First-principles data

PBEsol predicts that BaSrTiSnO6 [P4mm, no. 99] has an average volume per atom of 13.0 Å^3/atom.
PET-MAD-S 1.6 (machine-learned potential) gives LiPdGa2 [Fm-3m, no. 225] (+2.4% biaxial strain in the (001) plane) (remark: without LO-TO splitting) a highest-frequency Γ mode without LO–TO splitting of 366 1/cm.